## Ta3Si3C5 [Cm]
PET-OMat-S (machine-learned potential) results
wavenumber of the lowest-lying optical phonon at the Brillouin zone centre (negative if imaginary): 98.31 1/cm